compound  symmetry  system  functional  remark  result  expt.
Ta<sub>2</sub>VFe<sub>3</sub>(10-10)  P6<sub>3</sub>/mmc  thickness t = 4.2 Å  PBEsol+SOC  doubtful  electronic DOS in a window of about ±0.2 eV centered on the Fermi energy 1.682 states/eV per atom; highest spin moment of any atom 1.917 μB; maximum magnitude of the site-projected orbital moment 0.093 μB  -
manganese disulfide  P-3m1  -  HSE06  -  electronic DOS in a window of about ±0.2 eV centered on the Fermi energy 0.098 states/eV per atom; degree of spin polarisation around E<sub>F</sub> 99.99 %; highest spin moment of any atom 3.467 μB  MnS2 (pyrite, Pa-3): ordered moment = 5 μB (for Mn)
ScInTe2  R-3m  (10-10) surface, 10.8 Å film  PBEsol  -  electronic DOS in a window of about ±0.2 eV centered on the Fermi energy 0.355 states/eV per atom  -
Zr<sub>3</sub>Ir<sub>2</sub>PdAl<sub>3</sub>  -  (10-10)-oriented film, thickness: approx. 12 Å, indexing: ordered cell, substitution: Hf for outermost Zr  PBEsol  -  electronic DOS in a window of about ±0.2 eV centered on the Fermi energy 0.653 states/eV per atom  -